Computed values

With DFT (r2SCAN), we obtain for Ti4Nb4Zn in I4/mmm an imaginary part of the dielectric constant due to interband transitions at 3 eV of 17 and an imaginary part of the dielectric constant due to interband transitions at 5 eV of 9.9.
Calculations on GaHfNi₆ in P4/mmm with DFT (r2SCAN) yield a net spin moment with SOC of 0.57 μB per formula unit.
Calculations on MgPd₁₄Pt in P4/mmm with DFT (r2SCAN) yield an intraband plasma frequency of 5.00 eV, a square root of the mean-square Fermi velocity of 3.47 ×10⁵ m/s, a λ × ρ0 of 8.66 ×10⁻¹⁶ Ω m², a smallest principal plasma frequency of 4.65 eV, a Drude plasma energy (maximum over directions) of 5.16 eV and a product of bulk resistivity and mean free path (ρ0λ) along the optimal axis of 8.28 ×10⁻¹⁶ Ω m².
Calculations on AgBr₂SSb in Cmcm with r2SCAN+rVV10 yield an effective mass of electrons of 0.33 m_e.